Calculated properties

r2SCAN meta-GGA gives Cl on O's site next to a vacancy of O in monoclinic ZrO2 (space group P21/c) (charge +3, on the O site with 3 Zr at 2.05 to 2.16 Å) (remark: such values missed their lab check) a ΔEB(O 1s) w.r.t. perfect bulk (initial-state approx., 1 atom, 2.4 Å from defect center) of 0.87 eV, a ΔEB(O 1s) w.r.t. perfect bulk (initial-state approx., 1 atom, 2.6 Å from defect center) of 0.67 eV, a ΔEB(O 1s) w.r.t. perfect bulk (initial-state approx., 1 atom, 2.7 Å from defect center) of 0.45 eV, an initial-state O 1s core-level binding-energy shift relative to the perfect crystal (single atom 3.0 Å from the defect center, lower value of the 2 inequivalent sites at that distance) of 0.39 eV, an initial-state O 1s core-level binding energy shift relative to the pristine crystal for an atom 3.0 Å from the defect center (higher value of 2 inequivalent site types at that distance) of 0.89 eV and a ΔEB(O 1s) w.r.t. perfect bulk (initial-state approx., 1 atom, 3.2 Å from defect center) of 0.39 eV.